First-principles data

non-crystalline SiO2 with free OH at an areal density of 1.4 nm⁻², etch step (*O)2SiF2 + HF(g) + NH3(g) → (*O)SiF3 + *OH + NH3(g) (HF breaking the Si-O back bond, with NH3 as the proton's relay; once the site has reacted with 1 HF), at the Si that starts bonded to F at 1.58, F at 1.58, O at 1.59 and O at 1.60 Å, whose 1.60 Å bond breaks, 1.45 nm² cell by HSE06-D3(BJ)//r2SCAN+rVV10 (remark: r2SCAN+rVV10 missed its lab check on barriers; a better way to the gas may need less; a higher saddle may lie on the way; no saddle was found; one patch of a glass that a learned potential made; one site of one small amorphous model; the surface is metastable, as it has a lower form) => energy barrier measured from the path's initial state 1.06 eV